Calculated properties

cubic silicon [No. 227], Si PKA, bonded to 4 Si, 144-atom cell at 0 K, kicked about 3° off [311], 32° from pointing at a bonded neighbour, on a line that passes 1.2 Å from the Si atom 2.0 Å ahead | r2SCAN molecular dynamics (remark: not checked against measurements; the damage lies in a narrow window, as a stronger kick left none; may be too low, as the damage wasn't relaxed; from the kinematics of one head-on collision with a free atom) | minimum Xe ion energy to give the threshold recoil (for any lasting damage) 19.6 eV | minimum electron energy to give the threshold recoil (for any lasting damage) 129 keV
cubic ordered Si0.5Ge0.5 [No. 216], Si PKA, bonded to 4 Ge, 144-atom cell at 0 K, kicked along [1 1 0.17], 28° from pointing at a bonded neighbour, on a line that passes 0.5 Å from the Si atom 3.9 Å ahead | r2SCAN molecular dynamics (remark: not checked against measurements; may depend on the cell's size, as an interstitial ended nearer an image of its vacancy; from the kinematics of one head-on collision with a free atom) | minimum Xe ion energy to give the threshold recoil (for any lasting damage) 37.2 eV | minimum electron energy to give the threshold recoil (for any lasting damage) 226 keV
Si2N2O, recoiling O atom, sinoite structure, axes c < b < a, bonded to 2 Si, 200-atom cell at 0 K, kicked along [0.34 -0.12 -1], 70° from pointing at a bonded neighbour, on a line that passes 0.9 Å from the N atom 3.4 Å ahead | r2SCAN molecular dynamics (remark: this method missed its lab check in oxides; from the kinematics of one head-on collision with a free atom) | minimum Xe ion energy to give the threshold recoil (for any lasting damage) 26.9 eV | minimum electron energy to give the threshold recoil (for any lasting damage) 70.9 keV
silicon nitride, Si PKA, β-Si3N4 structure, bonded to 4 N, 182-atom cell at 0 K, kicked along [0.23 0.03 -0.26 1], 60° from pointing at a bonded neighbour, on a line that passes 1.2 Å from the N atom 3.4 Å ahead | r2SCAN molecular dynamics (remark: not checked against measurements; from the kinematics of one head-on collision with a free atom) | minimum Xe ion energy to give the threshold recoil (for any lasting damage) 58.9 eV | minimum electron energy to give the threshold recoil (for any lasting damage) 331 keV